First-principles data

crystal; space group; method; remark; result
Ni2Si (001) [Pnma]/CuInTe2 (110) [I-42d] contact; -; r2SCAN+rVV10 with HSE06 band edges; this method failed a lab check: a barrier's change between two metals on one substrate; "Schottky barrier to the conduction band 0.208 eV; Schottky barrier to the valence band 0.623 eV"
SrY2O4 (001) [Pnma]/SrTiO3 (110) [Pm-3m] stack; -; r2SCAN+rVV10 with HSE06 band edges; -; "valence-band offset (film minus the substrate) -0.0981 eV; conduction-band offset (film minus the substrate) 1.87 eV"
Mg2Si (110) [Fm-3m] grown on RbNdO2 (0001) [R-3m], coincidence cell 2; -; r2SCAN+rVV10; -; "interfacial work of separation 0.217 J m-2; shortest nearest-neighbour distance across the interface 3.72 Å; interface dipole barrier 1.64 eV"
Sb2Te3 (0001) [R-3m]/AlP (110) [F-43m] stack; -; r2SCAN+rVV10 with HSE06 band edges; -; "valence-band offset (film minus the substrate) 0.766 eV; conduction-band offset (film minus the substrate) -1.29 eV"
Al (111) [Fm-3m]/GaPO4 (0001) [P3121] contact; -; r2SCAN+rVV10 with HSE06 band edges; this method failed a lab check: a barrier's change between two metals on one substrate; "Schottky barrier to the conduction band 1.51 eV; Schottky barrier to the valence band 5.20 eV"
Fm-3m Al(110) on F-43m BeS(110); -; r2SCAN+rVV10; -; "shortest nearest-neighbour distance across the interface 2.46 Å; interface dipole barrier 0.0591 eV"
junction between Sn0.125Ge0.875 and Ge0.46875Si0.53125 on a (001) Si0.5Ge0.5 substrate; -; HSE06 + spin-orbit coupling; -; "conduction-band offset (second layer minus the first layer) -0.141 eV; valence-band offset (first layer minus the second layer) 0.802 eV; computed band gap of the second layer 0.955 eV"
HoAs (100) [Fm-3m]/Te (10-10) [P3121] contact; -; r2SCAN+rVV10 with HSE06 band edges; "this method failed a lab check: a barrier's change between two metals on one substrate; 4f levels left out"; "Schottky barrier to the conduction band 0.566 eV; Schottky barrier to the valence band -0.154 eV"
I4/mmm Sr2ZnN2(001) on P21/m PbTi3O7(001); -; r2SCAN+rVV10 with HSE06 band edges; -; "valence-band offset (film minus the substrate) 1.65 eV; conduction-band offset (film minus the substrate) -0.0121 eV"
TaS2 (0001) [P63/mmc] grown on NbO2 (100) [I41/a]; -; r2SCAN+rVV10; -; "shortest nearest-neighbour distance across the interface 2.87 Å; interface dipole barrier 2.46 eV"
NiSb (10-10) [P63/mmc] grown on BN (0001) [P63/mmc]; -; r2SCAN+rVV10; this method failed a lab check: work of separation; interfacial work of separation 0.296 J m-2
InGaAs2 (100) [P-4m2] [zincblende (110)]/ScAlN2 (010) [Pmc21] [wurtzite (10-10)] stack; -; r2SCAN+rVV10 with HSE06 band edges; -; "valence-band offset (film minus the substrate) 1.77 eV; conduction-band offset (film minus the substrate) -1.88 eV"
PtAs2 (110) [Pa-3] grown on ZnFe2O4 (110) [Fd-3m], coincidence cell 2; -; r2SCAN+rVV10; -; "interfacial work of separation 1.31 J m-2; shortest nearest-neighbour distance across the interface 2.06 Å; interface dipole barrier -0.272 eV"
LaTc2Ge2; C2/m; r²SCAN; -; "elastic shear modulus 71 GPa; Young's modulus of elasticity 179 GPa"
Fm-3m Na2Se(111) on F-43m GaAs(100), fit 4; -; r2SCAN+rVV10 with HSE06 band edges; -; "valence-band offset (film minus the substrate) -1.32 eV; conduction-band offset (film minus the substrate) 0.317 eV"
Hf2Si (211) [I4/mcm] grown on TlBiTe2 (10-14) [R-3m]; -; r2SCAN+rVV10; this method failed a lab check: work of separation; interfacial work of separation 1.90 J m-2